Calculated properties

Within PBEsol+DMFT, a neutral Pt vacancy in Hf2V3Pt [R-3m] (24-atom cell) is found to have a largest lasting moment of a d shell in the paramagnet of 0.323 μB and a largest instantaneous moment of a d shell of 1.964 μB. Within PBEsol+DMFT, the (110) surface of CoPd2Al3 [P4/mmm] (8.2 Å film) is found to have a largest lasting moment of a d shell in the paramagnet of 0.495 μB, a largest instantaneous moment of a d shell of 1.393 μB and a mass enhancement of the quasiparticles of 1.482. Within PBEsol+DMFT, a neutral Mo vacancy (next to 6 S) in MoVS3Se [P3m1] (36-atom cell) is found to have a largest lasting moment of a d shell in the paramagnet of 0.507 μB and a largest instantaneous moment of a d shell of 1.832 μB. Within PBEsol+DMFT, LaCoBC [P4/nmm] is found to have a largest lasting moment of a d shell in the paramagnet of 0.670 μB and a largest instantaneous moment of a d shell of 1.529 μB. Within PBEsol+DMFT, the (111) facet of Pd-Ag compound Pd3Ag [Pm-3m] (4.5 Å thick) is found to have a largest lasting moment of a d shell in the paramagnet of 0.101 μB, a largest instantaneous moment of a d shell of 0.649 μB and a mass enhancement of the quasiparticles of 1.234. Cd substituting for Ni in ilmenite NiTiO3 [R-3] (1 in 8) was studied in PBEsol+DMFT (remark: not the ground state), where its largest lasting moment of a d shell in the paramagnet equals 1.864 μB and its largest instantaneous moment of a d shell equals 1.905 μB. A Zr dopant on an Y site (Zr_Y) in YRhPtSi2 (yttrium rhodium platinum silicide) [Cmme] (1-in-6 replacement) was studied in PBEsol+DMFT, where its largest lasting moment of a d shell in the paramagnet equals 0.023 μB and its largest instantaneous moment of a d shell equals 1.180 μB. Hf2TaTiO8 (hafnium tantalum titanium oxide) [C222] was studied in PBEsol+DMFT, where its largest lasting moment of a d shell in the paramagnet equals 0.935 μB and its largest instantaneous moment of a d shell equals 1.326 μB.